an isolated pair of neutral Ge and Mo atoms, lowest electronic state found, relative to the separate atoms
functional: scalar-relativistic r²SCAN
remark: not checked against measurements
interaction energy (2.2 Å apart): -1.696 eV

neutral Mg atom interacting with a neutral Si atom in vacuum, lowest-lying state found, measured from the free-atom dissociation limit
functional: scalar-relativistic LDA
remark: not checked against measurements
interaction energy (1.4 Å apart): 11.98 eV
interaction energy (1.5 Å apart): 8.450 eV
interaction energy (1.6 Å apart): 5.591 eV
interaction energy (1.8 Å apart): 1.790 eV
interaction energy (2 Å apart): -0.217 eV
interaction energy (2.2 Å apart): -1.142 eV

neutral Ar atom interacting with a neutral Kr atom in vacuum, lowest-lying state found, measured from the free-atom dissociation limit
functional: scalar-relativistic CCSD(T)
remark: the same calculation in r2SCAN missed its lab check on noble gases' repulsion below 80 eV
interaction energy (0.4 Å apart): 2360.1 eV
interaction energy (0.45 Å apart): 1720.4 eV
interaction energy (0.5 Å apart): 1249.0 eV
interaction energy (0.6 Å apart): 711.9 eV
interaction energy (0.7 Å apart): 446.0 eV
interaction energy (0.8 Å apart): 296.2 eV

neutral Sb atom interacting with a neutral Os atom in vacuum, lowest-lying state found, measured from the free-atom dissociation limit
functional: scalar-relativistic LDA
remark: not checked against measurements
interaction energy (0.4 Å apart): 8398.3 eV
interaction energy (0.45 Å apart): 5821.4 eV
interaction energy (0.5 Å apart): 4169.6 eV
interaction energy (0.6 Å apart): 2292.9 eV
interaction energy (0.7 Å apart): 1312.8 eV
interaction energy (0.8 Å apart): 772.9 eV

neutral Mn atom interacting with a neutral Ta atom in vacuum, lowest-lying state found, measured from the free-atom dissociation limit
functional: scalar-relativistic ωB97M-V
remark: not checked against measurements; lacks spin-orbit coupling, which matters here
interaction energy (1.6 Å apart): 3.057 eV
interaction energy (1.8 Å apart): 0.810 eV
interaction energy (2 Å apart): 0.130 eV

neutral Ge atom interacting with a neutral Ru atom in vacuum, lowest-lying state found, measured from the free-atom dissociation limit
functional: scalar-relativistic Hartree-Fock
remark: not checked against measurements
interaction energy (1.3 Å apart): 41.89 eV
interaction energy (1.4 Å apart): 26.53 eV
interaction energy (1.5 Å apart): 16.51 eV
interaction energy (1.6 Å apart): 10.17 eV
interaction energy (1.8 Å apart): 3.585 eV
interaction energy (2 Å apart): 0.925 eV

neutral Nb atom interacting with a neutral Sn atom in vacuum, lowest-lying state found, measured from the free-atom dissociation limit
functional: scalar-relativistic PBE0
remark: not checked against measurements
interaction energy (0.35 Å apart): 8162.4 eV
interaction energy (0.4 Å apart): 5598.7 eV
interaction energy (0.45 Å apart): 3992.6 eV
interaction energy (0.5 Å apart): 2953.7 eV
interaction energy (0.6 Å apart): 1704.0 eV
interaction energy (0.7 Å apart): 1001.6 eV

an isolated pair of neutral Ni and Pd atoms, lowest electronic state found, relative to the separate atoms
functional: scalar-relativistic PBE0
remark: not checked against measurements
interaction energy (0.7 Å apart): 571.1 eV
interaction energy (0.8 Å apart): 332.1 eV
interaction energy (0.9 Å apart): 201.9 eV
interaction energy (1 Å apart): 125.3 eV
interaction energy (1.1 Å apart): 78.00 eV
interaction energy (1.2 Å apart): 48.36 eV

neutral Ti atom interacting with a neutral Os atom in vacuum, lowest-lying state found, measured from the free-atom dissociation limit
functional: scalar-relativistic ωB97M-V
remark: not checked against measurements
interaction energy (0.7 Å apart): 665.0 eV
interaction energy (0.8 Å apart): 376.9 eV
interaction energy (0.9 Å apart): 217.5 eV

neutral Ca atom interacting with a neutral Te atom in vacuum, lowest-lying state found, measured from the free-atom dissociation limit
functional: scalar-relativistic LDA
remark: not checked against measurements
interaction energy (0.25 Å apart): 10646.4 eV
interaction energy (0.3 Å apart): 6951.2 eV
interaction energy (0.35 Å apart): 4685.6 eV
interaction energy (0.4 Å apart): 3289.5 eV
interaction energy (0.45 Å apart): 2391.4 eV
interaction energy (0.5 Å apart): 1791.5 eV

neutral B atom interacting with a neutral Ba atom in vacuum, lowest-lying state found, measured from the free-atom dissociation limit
functional: scalar-relativistic Hartree-Fock
remark: not checked against measurements
interaction energy (1.6 Å apart): 6.914 eV
interaction energy (1.8 Å apart): 3.173 eV
interaction energy (2 Å apart): 1.217 eV
interaction energy (2.2 Å apart): -0.002 eV

an isolated pair of neutral C and Ar atoms, lowest electronic state found, relative to the separate atoms
functional: scalar-relativistic ωB97M-V
remark: not checked against measurements
interaction energy (0.35 Å apart): 767.0 eV
interaction energy (0.4 Å apart): 550.8 eV
interaction energy (0.45 Å apart): 409.8 eV
interaction energy (0.5 Å apart): 315.1 eV
interaction energy (0.6 Å apart): 199.0 eV
interaction energy (0.7 Å apart): 123.7 eV

neutral Kr atom interacting with a neutral Lu atom in vacuum, lowest-lying state found, measured from the free-atom dissociation limit
functional: scalar-relativistic PBE0
remark: not checked against measurements
interaction energy (0.8 Å apart): 530.4 eV
interaction energy (0.9 Å apart): 332.1 eV
interaction energy (1 Å apart): 213.3 eV
interaction energy (1.1 Å apart): 140.6 eV
interaction energy (1.2 Å apart): 94.60 eV
interaction energy (1.3 Å apart): 64.60 eV

neutral He atom interacting with a neutral V atom in vacuum, lowest-lying state found, measured from the free-atom dissociation limit
functional: scalar-relativistic MP2
remark: not checked against measurements
interaction energy (1.3 Å apart): 3.105 eV
interaction energy (1.4 Å apart): 1.913 eV
interaction energy (1.5 Å apart): 1.193 eV
interaction energy (1.6 Å apart): 0.767 eV
interaction energy (1.8 Å apart): 0.374 eV
interaction energy (2 Å apart): 0.237 eV

neutral C atom interacting with a neutral Nb atom in vacuum, lowest-lying state found, measured from the free-atom dissociation limit
functional: scalar-relativistic r²SCAN
remark: not checked against measurements
interaction energy (0.4 Å apart): 991.5 eV
interaction energy (0.45 Å apart): 717.0 eV
interaction energy (0.5 Å apart): 531.8 eV
interaction energy (0.6 Å apart): 307.6 eV
interaction energy (0.7 Å apart): 180.7 eV
interaction energy (0.8 Å apart): 104.9 eV

an isolated pair of neutral C and F atoms, lowest electronic state found, relative to the separate atoms
functional: scalar-relativistic CCSD(T)
remark: not checked against measurements
interaction energy (0.25 Å apart): 840.2 eV
interaction energy (0.3 Å apart): 584.2 eV
interaction energy (0.35 Å apart): 421.9 eV
interaction energy (0.4 Å apart): 302.2 eV
interaction energy (0.45 Å apart): 214.6 eV
interaction energy (0.5 Å apart): 151.2 eV